Formula	Method	Remark	Rate per path of hopping in the easiest direction (25 °C) [s⁻¹]	Rate per path of hopping in the easiest direction (100 °C) [s⁻¹]	Rate per path of hopping in the easiest direction (250 °C) [s⁻¹]	Rate per path of hopping in the easiest direction (400 °C) [s⁻¹]
single Mg atom adsorbed on clean GaN(10-10)	transition-state theory on rev-vdW-DF2	the same calculation in r2SCAN+rVV10 missed its lab check on barriers; the adatom is metastable, as it's lower once it enters or rearranges the surface; the prefactor is assumed, and may be tenfold off	7.2e+08	5.5e+09	6.2e+10	2.5e+11